CsCl-type LiAg [Pm3̄m]
functional: PBEsol
remark: doubtful
density of states within about 0.4 eV of the Fermi energy: 0.262 states/eV per atom

NaYAsBr [R3m], (112̄0) facet, film 16.5 angstroms in thickness
functional: HSE06@PBE
ionization potential (IP): 4.58 eV

cubic Mg₂Ge, neutral Mg-site vacancy, 24-atom host supercell
functional: PBEsol
mean outward relaxation of the nearest neighbours around the defect: 0.034 angstrom
largest displacement magnitude among host-lattice atoms: 0.127 angstrom

CdZrO₃ [R32]
functional: PBEsol
⟨ε∞⟩: 5.047
directionally averaged long-wavelength refractive index: 2.247
double refraction (ne − no): -0.065

Al₂AsSb [R3m], (112̄0) facet, film 8.5 angstroms in thickness
functional: PBE
surface formation energy: 0.55 J/m2

Rb [Im3̄m]
functional: r2SCAN
unit-cell edge length a: 5.746 angstrom
experimental value: a = 5.62 Å (bcc)

In2AsSb [P3m1], neutral In interstitial, 36-atom cell, from the pure elements
functional: MACE-MPA-0+D3(BJ) (machine-learned potential)
ΔEf: 1.24 eV

Y₂Sc₃AlN₆ [P3m1]
functional: LDA
unit-cell edge length a: 3.195 angstrom
unit-cell edge length c: 15.56 angstrom